First-principles data

When the dissociation of adsorbed MoOCl4 into adsorbed MoOCl3 and Cl on Al-precovered Mo(110) (14.3 Al atoms per nm²) (supercell area of 1.12 nm²) is calculated with rev-vdW-DF2 (remark: this method missed its lab check on clean surfaces' barriers; it may split as it lands), the forward barrier E_a,fwd, referenced to the adsorbed reactant is 0.16 eV.

We ran RPBE//rev-vdW-DF2 on the elementary step CHCCHCHC* + * → CHCHC* + CHC* on Ir(100) and found that its forward barrier E_a,fwd, referenced to the adsorbed reactant is 1.62 eV.

When Rh(acac)(CO)2* → Rh(acac)(CO)* + CO* on Rh(211) with 11.2 B per nm² preadsorbed (1.78 nm² cell, acac: acetylacetonate) is calculated with optB88-vdW//rev-vdW-DF2 (remark: the same calculation in rev-vdW-DF2 missed its lab check on clean surfaces' barriers; the surface itself rearranges), the forward barrier E_a,fwd, referenced to the adsorbed reactant is 0.17 eV and the transition-state energy relative to the gas-phase reactant is -3.19 eV.

When the reaction HI* → H* + I* on Ru(0001) precovered with 1.3 PhEt per nm² (1.59 nm² cell, PhEt: ethylbenzene) is calculated with rev-vdW-DF2 (remark: this method missed its lab check on clean surfaces' barriers), the forward barrier E_a,fwd, referenced to the adsorbed reactant is 0.18 eV and the reverse activation barrier from the separately adsorbed products is 2.40 eV.